DFT results

- HfO2: the (−111) surface of monoclinic HfO2 with 4 H added and 1 O removed, structure 9a81ba: r2SCAN energy from the start -2.15 eV